Computed values

crystal, space group, method, result
SnPb3Br8, #187, GLLB-SC, hole effective mass (harmonic mean over directions) 2.079 m_0
Cs3ClBr2, #187, DFT-PBE, average electron effective mass 0.41 m_0